{"formula": "reaction CH₃CH₂OH* → CH₃CH₂O* + H* on Ru(0001) precovered with 2.9 TMM per nm²", "case": "1.02 nm² cell, tmm: trimethylenemethane", "xc": "harmonic transition-state theory on optB88-vdW//rev-vdW-DF2", "remark": "the same calculation in rev-vdW-DF2 missed its lab check on clean surfaces' barriers", "log10 k_fwd (s⁻¹) at 200 °C": 4.9, "log10 k_fwd (s⁻¹) at 300 °C": 6.1, "log10 k_fwd (s⁻¹) at 400 °C": 6.9, "log₁₀(k_−1/s⁻¹), reverse step, per site with θ = 1 for each reacting adsorbate, T = 300 °C": 4.3, "log10 of the reactive uptake coefficient at 300 °C, excluding site blocking by the layer": -6.1}
{"formula": "reaction Ir(EtCp)(cod)* → Ir(cyclo[C(CHCH3)CHCHCHCH])(cod)* + H* on Ir(111) precovered with 3.7 CO per nm²", "case": "1.61 nm² cell, cod: 1,5-cyclooctadiene", "xc": "harmonic transition-state theory on r2SCAN+rVV10//rev-vdW-DF2", "remark": "the same calculation in rev-vdW-DF2 missed its lab check on clean surfaces' barriers; may be too fast, as any rise to the separated fragments isn't counted", "log10 k_fwd (s⁻¹) at 200 °C": 7.4, "log10 k_fwd (s⁻¹) at 300 °C": 8.4, "log10 k_fwd (s⁻¹) at 400 °C": 9.1}
{"formula": "reaction Al(acac)(CH3)* → Al(acac)* + CH3* on Al/Cu-terminated θ-CuAl2(101)", "case": "acac: acetylacetonate", "xc": "harmonic transition-state theory on RPBE//rev-vdW-DF2", "log10 k_fwd (s⁻¹) at 200 °C": 4.0, "log10 k_fwd (s⁻¹) at 300 °C": 5.6, "log10 k_fwd (s⁻¹) at 400 °C": 6.7, "log₁₀(k_−1/s⁻¹), reverse step, per site with θ = 1 for each reacting adsorbate, T = 300 °C": 9.4}
{"formula": "decomposition of Al(C2H5)2(Cp)* into Al(C2H5)(Cp)* and C₂H₅* on Al/Rh-terminated RhAl(110)", "xc": "harmonic transition-state theory on RPBE//rev-vdW-DF2", "remark": "an adsorbate's ring lies on the surface, and has nearly left its metal", "log10 k_fwd (s⁻¹) at 200 °C": 10.8, "log10 k_fwd (s⁻¹) at 300 °C": 11.2, "log10 k_fwd (s⁻¹) at 400 °C": 11.4, "log₁₀(k_−1/s⁻¹), reverse step, per site with θ = 1 for each reacting adsorbate, T = 300 °C": 6.7}
{"formula": "cyclo[CH(CH₃)CH₂CH₂CH₂CH₂]* → cyclo[C(CH₃)CH₂CH₂CH₂CH₂]* + H* on Hf/N-terminated HfN(100)", "xc": "harmonic transition-state theory on RPBE//rev-vdW-DF2", "remark": "the reactant is unbound in this method, so this means little", "log10 k_fwd (s⁻¹) at 200 °C": -7.5, "log10 k_fwd (s⁻¹) at 300 °C": -4.1, "log10 k_fwd (s⁻¹) at 400 °C": -1.8}
{"formula": "elementary step NH* + O* → OH* + N* on NiAl(100) with Al termination", "xc": "harmonic transition-state theory on RPBE//rev-vdW-DF2", "log10 of the forward rate constant in s⁻¹ at 200 °C, per site at unit coverages": -0.6, "log10 of the forward rate constant in s⁻¹ at 300 °C, per site at unit coverages": 1.7, "log10 of the forward rate constant in s⁻¹ at 400 °C, per site at unit coverages": 3.3, "log₁₀(k_−1/s⁻¹), reverse step, per site with θ = 1 for each reacting adsorbate, T = 300 °C": 3.7}
{"formula": "SiI₃N(CH₃)₂* → N(CH₃)₂* + SiI₃* on the Si-terminated (101̄1) surface of hexagonal MoSi₂", "xc": "harmonic transition-state theory on rev-vdW-DF2", "remark": "this method missed its lab check on barriers", "log10 k_fwd (s⁻¹) at 200 °C": -0.2, "log10 k_fwd (s⁻¹) at 300 °C": 2.0, "log10 k_fwd (s⁻¹) at 400 °C": 3.6, "log₁₀ of the surface reaction probability per collision from the gas phase at 300 °C": -9.4}
{"formula": "the reaction AlH3I* → AlH2I* + H* on Al/Cu-terminated η2-CuAl(001) (axes b < c < a)", "xc": "harmonic transition-state theory on r2SCAN+rVV10//rev-vdW-DF2", "remark": "the same calculation in rev-vdW-DF2 missed its lab check on barriers", "log10 k_fwd (s⁻¹) at 200 °C": 7.4, "log10 k_fwd (s⁻¹) at 300 °C": 8.5, "log10 k_fwd (s⁻¹) at 400 °C": 9.2, "log₁₀(k_−1/s⁻¹), reverse step, per site with θ = 1 for each reacting adsorbate, T = 300 °C": 10.8}
{"formula": "the reaction Ti(N(CH3)2)3(Cp)* → Ti(N(CH3)2)3* + (Cp)* on Si-terminated C54-TiSi2(111) precovered with 7.7 CH3 per nm²", "case": "1.82 nm² cell", "xc": "harmonic transition-state theory on rev-vdW-DF2", "remark": "this method missed its lab check on clean surfaces' barriers; the surface itself rearranges; an adsorbed state may be short-lived; only an estimate, as no saddle converged; may be too fast, as any rise to the separated fragments isn't counted", "log10 k_fwd (s⁻¹) at 200 °C": -8.9, "log10 k_fwd (s⁻¹) at 300 °C": -4.9, "log10 k_fwd (s⁻¹) at 400 °C": -2.1}
{"formula": "reaction Ru(C6H6)(chd)* → Ru(cyclo[CCHCHCHCHCH])(chd)* + H* on Al-terminated RuAl(100) precovered with 6.2 CH3 per nm²", "case": "1.61 nm² cell, chd: 1,3-cyclohexadiene", "xc": "harmonic transition-state theory on r2SCAN+rVV10//rev-vdW-DF2", "remark": "the same calculation in rev-vdW-DF2 missed its lab check on clean surfaces' barriers; the barrier may be too high, as the path starts above the reactants' lowest state; may be too fast, as any rise to the separated fragments isn't counted", "log10 k_fwd (s⁻¹) at 200 °C": -9.5, "log10 k_fwd (s⁻¹) at 300 °C": -5.7, "log10 k_fwd (s⁻¹) at 400 °C": -3.0, "log10 of the reactive uptake coefficient at 300 °C, excluding site blocking by the layer": -16.1}
{"formula": "the reaction AlF3* → AlF2* + F* on Rh(100)", "xc": "harmonic transition-state theory on optB88-vdW//rev-vdW-DF2", "remark": "the same calculation in rev-vdW-DF2 missed its lab check on barriers", "log10 k_fwd (s⁻¹) at 200 °C": 3.1, "log10 k_fwd (s⁻¹) at 300 °C": 4.8, "log10 k_fwd (s⁻¹) at 400 °C": 6.0, "log₁₀(k_−1/s⁻¹), reverse step, per site with θ = 1 for each reacting adsorbate, T = 300 °C": 11.4, "log₁₀ of the surface reaction probability per collision from the gas phase at 300 °C": -0.1}
{"formula": "the reaction SiCl* → Cl* + Si* on Co/Si-terminated CoSi2(110)", "xc": "harmonic transition-state theory on RPBE//rev-vdW-DF2", "log10 k_fwd (s⁻¹) at 200 °C": 0.0, "log10 k_fwd (s⁻¹) at 300 °C": 2.2, "log10 k_fwd (s⁻¹) at 400 °C": 3.8, "log₁₀(k_−1/s⁻¹), reverse step, per site with θ = 1 for each reacting adsorbate, T = 300 °C": 7.8}
{"formula": "dissociation of adsorbed CH₃OH into adsorbed CH₂OH and H on F-precovered Mo(321) (10.8 F atoms per nm²)", "case": "slab cell with a surface area of 1.11 nm²", "xc": "harmonic transition-state theory on rev-vdW-DF2", "remark": "this method missed its lab check on clean surfaces' barriers", "log10 k_fwd (s⁻¹) at 200 °C": 2.8, "log10 k_fwd (s⁻¹) at 300 °C": 4.6, "log10 k_fwd (s⁻¹) at 400 °C": 5.8, "log₁₀(k_−1/s⁻¹), reverse step, per site with θ = 1 for each reacting adsorbate, T = 300 °C": 8.6, "log10 of the reactive uptake coefficient at 300 °C, excluding site blocking by the layer": -7.7}
{"formula": "bond scission in adsorbed CH₃C(CH₂)NC(CH₂)NCH(CH₂)CH₂ yielding CH₂CH(CH₂)NC(CH₂)NC(CH₂)CH₂* + H* on the Ni/Si termination of NiSi(010) (Miller indices for b < a < c)", "xc": "harmonic transition-state theory on RPBE//rev-vdW-DF2", "remark": "may include a sideways shift of the top layer, which this method favours", "log10 k_fwd (s⁻¹) at 200 °C": 3.8, "log10 k_fwd (s⁻¹) at 300 °C": 5.2, "log10 k_fwd (s⁻¹) at 400 °C": 6.2, "log₁₀(k_−1/s⁻¹), reverse step, per site with θ = 1 for each reacting adsorbate, T = 300 °C": 6.2}
{"formula": "surface reaction CCHCH₂CHCCHCHC(ads) + O(ads) → CCHCHCHCCHCHC(ads) + OH(ads) on Pt(111)", "xc": "harmonic transition-state theory on optB88-vdW//rev-vdW-DF2", "remark": "the same calculation in rev-vdW-DF2 missed its lab check on barriers", "log10 of the forward rate constant in s⁻¹ at 200 °C, per site at unit coverages": -1.7, "log10 of the forward rate constant in s⁻¹ at 300 °C, per site at unit coverages": 1.0, "log10 of the forward rate constant in s⁻¹ at 400 °C, per site at unit coverages": 2.9, "log₁₀(k_−1/s⁻¹), reverse step, per site with θ = 1 for each reacting adsorbate, T = 300 °C": 2.0}
{"formula": "reaction Ta((CH3)3CN)(HN(CH3)2)(N(CH3)2)2N* → Ta((CH3)3CN)(N(CH3)2)2N* + HN(CH3)2* on N-terminated ε-TaN(10-11)", "xc": "harmonic transition-state theory on r2SCAN+rVV10//rev-vdW-DF2", "remark": "the same calculation in rev-vdW-DF2 missed its lab check on barriers", "log10 k_fwd (s⁻¹) at 200 °C": 9.6, "log10 k_fwd (s⁻¹) at 300 °C": 10.3, "log10 k_fwd (s⁻¹) at 400 °C": 10.8, "log₁₀(k_−1/s⁻¹), reverse step, per site with θ = 1 for each reacting adsorbate, T = 300 °C": -6.2}